Calculated properties

Compound; Symmetry; System; Theory; Remark; Distance from Na to Si (the 2 nearest Si among the neighbors of Na and of its starting site) [Å]; Distance from Na to Si (the 3rd to 4th nearest Si among the neighbors of Na and of its starting site) [Å]
3C-SiC; F-43m; Na on C's site, charge +2, 1 unpaired electron, Na relaxed off the site; HSE06; "its small supercell probably lowers the symmetry; from a small supercell, whose images affect the defect strongly"; 2.28; 2.63